First-principles data

* Hf4C3N(110) slab in P4/mmm, film thickness 9.2 Å: HSE calculated band gap 0.00 eV
* Y3GeC in Cmcm, neutral nitrogen interstitial defect, 30-atom simulation cell, with respect to the elemental phases: GGA-PBEsol formation energy -2.20 eV
* Cs4FeO3 in P-1, aluminum incorporated on the iron sublattice, substitution level 1/4: GGA-PBEsol substitution energy -2.40 eV
* La2GaTe in Cmcm, (001) surface, 8.7 Å film: r²SCAN mean distance to the nearest neighbour 3.033 Å, distance between the film's outermost nuclei 7.205 Å, shortest distance between two atoms 2.576 Å
* Ir14PtAl3 in Pm, widely separated impurity pair: SG4 (remark: doubtful: it includes the strain energy of another functional's geometry) interaction energy of the pair (negative for attraction) 0.165 eV
* chalcopyrite silver aluminum telluride, iron incorporated on the aluminum sublattice, dopant: Fe, 10%: r2SCAN+rVV10 net spin moment of the cell 5 μB, largest spin moment on one atom 3.619 μB
* Cd6SSe4Te in Cm, neutral sulfur on the selenium site (site 1 of 4), 36-atom simulation cell, with respect to the elemental phases: r2SCAN-L (remark: doubtful: it includes the strain energy of another functional's geometry) formation energy -0.16 eV
* Mg2CuInS4 in I-42m, Cl substituting for S, 1 in 16: r²SCAN (remark: doubtful: a missing or small moment may come from starting with too little spin, or none) substitution energy 0.83 eV
* Sr3Ti2AlO9 in P-3m1, neutral oxygen vacancy (next to 2 Ti), 45-atom simulation cell, with respect to the elemental phases: GGA-PBEsol formation energy 0.13 eV
* SrCu3O4 in Pm-3n, neutral fluorine interstitial defect, cell size N_atoms = 32: HSE density of states within about 0.4 eV of the Fermi level 0.289 states/eV per atom
* Co2Ni3Al2 in C2/m, (001) surface, 11.2 Å film: WC magnetic moment 0.50 μB per atom
* Y3Rh9Sn3Si2 in P-62m, neutral Sn-on-Si antisite, 34-atom cell, from the pure elements: MACE-MPA-0 (machine-learned potential) formation energy 1.64 eV
* Y3Ag2Ga in P4/mmm: r2SCAN+rVV10 volume 23.1 Å³ per atom
* Sc2Bi2Sb2Te9 in Cm, two-dimensional crystal, 2 monolayers: rVV10 electron effective mass 0.75 electron masses
* IrPdSi2(010) slab in P21/m, film thickness 3.5 Å: r²SCAN work function 4.73 eV
* Ti2Cl3I3 in Amm2, Sn substituting for Ti, 1 in 8: r2SCAN+D3(BJ) (remark: doubtful: the cells may differ in a second way, such as a distortion that only some of them made, so their differences needn't come from the stated change) calculated widest gap near the Fermi level 0.358 eV, calculated gap between filled and empty levels 0.358 eV